DFT results

AlSe, sheet, -1% biaxial strain in its plane; r2SCAN; lowest zone-center optical phonon frequency (negative if imaginary) 63.25 cm^-1
monoclinic Ca2CdO2I2 (C2/m); SevenNet-0 (machine-learned potential); E_f -1.93 eV per atom
Ge7Sn (P-43m); PBEsol; cell volume per atom 24.3 Å^3/atom
rhombohedral SbN3 (R3); MACE-MPA-0 (machine-learned potential); Voigt–Reuss–Hill shear modulus 13.39 GPa; modulus of elasticity (Hill average) 38.07 GPa; c11 86.89 GPa; c12 75.04 GPa; c13 70.15 GPa; c33 141.3 GPa